DFT results

| compound | case | method | remark | (+1/0) charge transition level above the VBM at -2% biaxial strain in the (001) plane [eV] |
|---|---|---|---|---|
| zircon-type hafnium orthosilicate | complex formed by a P-for-Si substitution and an Y-for-Hf substitution (P_Si–Y_Hf), ground-state structure at each charge state q | HSE06 | the supercell may bias an open shell's anisotropy; it may have changed its form; not checked against measurements | 0.015 |